We ran PET-MAD-S 1.6 (machine-learned potential) on CdBe4SSe4 (space group I-4m2) and found that its ΔHf is -0.9 eV/atom. When barium zinc gallium germanide (BaZn2GaGe) (space group I-4m2, No. 119) is calculated with PET-MAD-S 1.6 (machine-learned potential), the lowest zone-center optical phonon frequency (negative if imaginary) is 31.88 cm⁻¹. When Zr2Pd2AlSb (space group I-42d) is calculated with PET-OMat-S (machine-learned potential), the ΔHf is -0.8 eV/atom. When Cs2Co4Se3S (space group Amm2, No. 38) is calculated with DFT (PBEsol), the V/N is 20 A^3/atom. We ran HSE06 hybrid DFT on the Mg-Ni-Ga compound Mg2NiGa3 (space group Pmm2, No. 25) (keeping the Mg2PdGa3 lattice) and found that its calculated band-gap energy is 0.0 eV. We ran HISS on Sc4As3S (space group Cmmm, No. 65) (+2% equibiaxial strain in (001)) and found that its near-Fermi-level density of states (DOS, window half-width ≈ 0.2 eV) is 0.203 states/eV per atom, its elastic strain energy is 9.987 meV/atom and its average of the two in-plane principal stresses (tension taken as positive) is 3.937 GPa. When PdAs2 (space group C2/c) is calculated with r2SCAN meta-GGA, the lowest zone-center optical phonon frequency (negative if imaginary) is 81.27 cm⁻¹, the average κL at room temperature is 21.51 W m-1 K-1 and the mean κ_lat of the monoisotopic crystal at room temperature is 21.99 W m-1 K-1. We ran r2SCAN meta-GGA on Sr2Lu2AgAuS6 (space group Amm2, No. 38) and found that its ⟨ε∞⟩ is 6.138 and its static refractive index n(0) averaged over directions is 2.477. When Mg2ScPd3 (space group P4/mmm) (+1.5% uniaxial strain along [110]) is calculated with HSE06 hybrid DFT (remark: without LO-TO splitting), the highest Γ-point phonon frequency is 312 cm⁻¹. When Cd2ZrO4 (space group Pbam) (on the lattice of Ca2ZrO4) is calculated with r2SCAN meta-GGA, the mean nearest-neighbour distance is 2.171 Å and the average nearest-neighbor distance at the 6-coordinate Cd site is 2.377 Å. We ran SevenNet-0 (machine-learned potential) on magnesium nitride (Mg3N2) (space group P63/mmc, No. 194) (-0.75% equibiaxial strain in (0001)) (remark: without LO-TO splitting) and found that its highest Γ-point phonon frequency is 629 cm⁻¹. When Al5As4Sb (space group I-4m2) (+1% uniaxial strain along [001], other dimensions held) is calculated with r2SCAN meta-GGA, the mean nearest-neighbour distance is 2.497 Å, the shortest Al–neighbor distance in the first coordination shell is 2.482 Å and the d_max from Al to its first coordination shell is 2.626 Å. We ran PET-OMAD-S (machine-learned potential) on MgCuZnCdSe4 (space group I-4, No. 82) (pressurized to 2 GPa) (remark: without LO-TO splitting) and found that its highest Γ-point phonon frequency is 296 cm⁻¹. When K2MoOF5 (space group I4mm, No. 107) is calculated with r2SCAN+D3(BJ)-ATM, the magnetization M is 0.1 μ_B/atom. When ZrTaC2 (space group P-3m1) is calculated with r2SCAN meta-GGA, the V/N is 12 A^3/atom. We ran HSE06 hybrid DFT on the Hg-Zn-Pb-Bi compound HgZnPb2Bi4 (space group I-4, No. 82) and found that its near-Fermi-level density of states (DOS, window half-width ≈ 0.2 eV) is 0.139 states/eV per atom.